LaRhC2 in Amm2, No. 38 by DFT-r2SCAN -> N(E) within ~0.4 eV of EF 0.179 states/eV per atom, frequency of the highest optical mode at Γ in the computed cell 1437 cm⁻¹
Pb3S2Se in I4/mmm, No. 139 by DFT-r2SCAN -> average electron effective mass 0.17 m₀
ScAl2CNO in R-3m, +3% uniaxial strain along [11-20], other dimensions held by SevenNet-l3i5+D3(BJ) (machine-learned potential) (remark: without LO-TO splitting) -> highest Γ-point phonon frequency 717 cm⁻¹
Sc2ZrN3 in Immm, No. 71 by DFT-HSE06 -> N(E) within ~0.2 eV of EF 0.157 states/eV per atom, Hill shear modulus 181.0 GPa, Young's modulus (Voigt–Reuss–Hill average) 432.7 GPa, ν (Hill average) 0.195, aggregate compressional wave velocity VP 9.418 km s⁻¹, vt (polycrystal) 5.795 km s⁻¹
SrReF6 in R-3, No. 148 by DFT-r2SCAN (remark: doubtful) -> hole conductivity effective mass (directional harmonic mean) 9.111 m₀
TiPtZn in P4mm by AM05 -> theoretical VBM–CBM gap 0.00 eV
TiIrRhIn in I-4m2, No. 119 by rSCAN -> N(E) within ~0.2 eV of EF 0.290 states/eV per atom, average electron speed at the Fermi level 6.454 10⁵ m/s
Hf3ZrO in Pm-3m, No. 221 by DFT-HSE06 -> E_f -1.04 eV atom⁻¹
Al2NP in Pmc2_1, No. 26, uniaxial ε_[010] = -4.5%, ε⊥ = 0 by DFT-HSE06 -> theoretical VBM–CBM gap 1.67 eV
NbVO5 in Pmn2_1, No. 31, biaxial ε∥ = +2.4%, (001) plane by DSH -> theoretical minimum direct band gap 4.863 eV
MoNi2Al in P6_3/mmc, No. 194 by DFT-PBEsol -> lowest zone-center optical phonon frequency (negative if imaginary) 112.9 cm⁻¹
CdI2-type SiS2 in P-3m1 by PET-OMat-S+D3(BJ) (machine-learned potential) -> structural energy difference relative to the I-42d form 31.20 meV/atom